Computed values

When monoclinic TaMnSe₅ (P2₁/m) (uniaxially strained by -0.75% along [010]) is calculated with EV93 (remark: not the ground state), the electronic density of states near the Fermi level (within about 0.4 eV) is 0.303 states/eV per atom, the spin polarization P close to the Fermi level is 57.22 % and the maximum spin magnetic moment on a single atom is 3.579 μB.